Computed values

Formula; Case; Theory; Remark; Change in adsorption energy from the clean surface (positive if weaker) [eV]
CH_ad on the Si-terminated (112) facet of tetragonal WSi2 in the presence of 14.5 preadsorbed silicon atoms per nm²; lateral cell area: 1.24 nm²; RPBE//rev-vdW-DF2; "the same calculation in rev-vdW-DF2 missed its lab check on clean surfaces; the surface itself rearranges; the search may have missed a lower arrangement of the layer"; -0.32